Simulation summary

Compound, Symmetry, System, Theory, Remark, Substitution energy [eV]
Ag2TeS2Se, Cc, "Bi substituting for Te, 1 in 8", PET-MAD-S 1.6 (machine-learned potential), -, -0.7
monoclinic LaTiNbO6, C2, "O-site N (site 2 of 6), 1-in-24 replacement", GGA-PBEsol, -, 5.5
Hf2VC3, P-3m1, "Ge substituting for C (next to 3 Hf and 3 V), 1 in 12", SevenNet-0 (machine-learned potential), -, 1.1
orthorhombic Hf4TiC2N3, Immm, "C-site P, 1-in-6 replacement", GGA-PBEsol, -, 1.6
monoclinic Cu2InAlO4, P2/m, "O-site N (next to 1 Al, 1 Cu and 2 In), 1-in-16 replacement", r²SCAN, -, 4.1
GeCu2O4, C2/c, "S substituting for O, 1 in 16", mBEEF, doubtful: it includes the strain energy of another functional's geometry, 2.8
AgGaTe2, I-42d, "Lu substituting for Ag, 1 in 8", LDA, doubtful: it includes the strain energy of another functional's geometry, -0.3
tetragonal TiNbCN, I4_1md, "Nb-site Ta, 1-in-8 replacement", PET-OMat-S (machine-learned potential), -, -0.3
tetragonal Mg2In9Sn, P4/mmm, "Mg-site Cu, 1-in-4 replacement", LDA, doubtful: it includes the strain energy of another functional's geometry, 0.7
chalcopyrite cadmium silicon arsenide, -, "Cd-site W, 1-in-8 replacement", r²SCAN+rVV10, doubtful: it includes the strain energy of another functional's geometry, 3.5
orthorhombic CuInSSe, I2_12_12_1, "Cu-site Pb, 1-in-8 replacement", optB88-vdW, doubtful: it includes the strain energy of another functional's geometry, 1.0
trigonal LaAuZnAs2, P3m1, "Zn-site Cd, 1-in-9 replacement", r²SCAN, -, -0.1